Calculations on YC6 (space group P63/mmc) with vdW-DF yield a N(E) within ~0.4 eV of E_F of 0.220 states/eV per atom.
With GLLB-SC, we obtain for cubic CsPbBr3 (space group Pm-3m) a conduction-band effective mass of 0.25 m_0.
Calculations on FeSi-type PtGa with PBEsol yield a N(E) within ~0.2 eV of E_F of 0.233 states/eV per atom.
With PBE, we obtain for a NaNbO3(11-20) slab (space group R3c) (slab thickness = 11.0 Å) (remark: doubtful: it includes the strain energy of another functional's geometry) a surface formation energy of 0.76 J m-2.